Formula	Symmetry	System	Functional	Remark	Total spin magnetic moment of the cell [μ_B]	Maximum local spin moment [μ_B]
Ba4GeTeI2	P2/m	neutral V_Ba (next to 2 Ge, 3 I and 1 Te), simulation box of 32 atoms	GGA-PBEsol	doubtful: the moment doesn't fit the electron count, so bands are partly filled on this k-mesh	0.985	0.175